Simulation summary

[LAK ΔSCF on r2SCAN geometries] InGaZnO4 in the amorphous state, O atom (neighbours Ga at 1.84 Å (which has 4 O), Zn at 1.95 Å (4 O), In at 2.09 Å (5 O); 2.58 Å from the defect) at an O vacancy holding one H (charge +1; as H on metal; the missing O was bonded to 1 In, 1 Ga and 1 Zn; nearest metals Zn at 2.0 Å, Ga at 2.0 Å, In at 2.5 Å, Ga at 2.7 Å and Ga at 3.1 Å) (remark: not checked against measurements; a learned potential made the glass; without the cell's charged background, about 0.2 eV higher per unit of positive charge): core-level O 1s binding-energy shift (relative to its element's mean in the defect-free film) = 0.48 eV